Calculated properties

We ran r2SCAN+rVV10 on wz-ZnO:Na,B with 4.17% Na and 4.17% B as percentages of all cation sites (fully relaxed Zn44Na2B2O48 supercell, one special quasi-random structure) and found that its (Z*11 + Z*22)/2 of Zn, mean, with axis 3 along c is 2.07 e, its Z*33(Zn), mean, with axis 3 along c is 2.12 e, its (Z*11 + Z*22)/2 of Na, mean, with axis 3 along c is 1.01 e, its Z*33(Na), mean, with axis 3 along c is 1.06 e, its (Z*11 + Z*22)/2 of B, mean, with axis 3 along c is 2.67 e and its Z*33(B), mean, with axis 3 along c is 2.57 e.